Simulation summary

monoclinic hafnia in No. 14, Ni incorporated on the Hf sublattice, charge -2, spin 1, about C1 symmetry, nucleus: O with 3 Hf at 2.10 to 2.18 Å and 1 Ni at 2.29 Å, 2.29 Å from the atom with the most spin | HSE | isotropic ¹⁷O hyperfine coupling a -11.3 MHz | axial ¹⁷O hyperfine coupling b (A∥ = a + 2b) -2.50 MHz | quadrupole coupling eQVzz/h of ¹⁷O -0.76 MHz | field-gradient asymmetry η 0.08 | net spin on the atom (in its Voronoi cell) 0.021 electrons | net s spin on the atom (in its PAW sphere) 0.003 electrons
low quartz (silica), C interstitial, charge +1, spin 1/2, about C1 symmetry, nucleus: O with 2 Si at 1.58 to 1.63 Å, 3.57 Å from the atom with the most spin | DD-PBE0 on HSE06 geometries (remark: a lower, rearranged state exists) | isotropic ¹⁷O hyperfine coupling a -8.60 MHz | axial ¹⁷O hyperfine coupling b (A∥ = a + 2b) -4.37 MHz | quadrupole coupling eQVzz/h of ¹⁷O -5.41 MHz | net spin on the atom (in its Voronoi cell) 0.022 electrons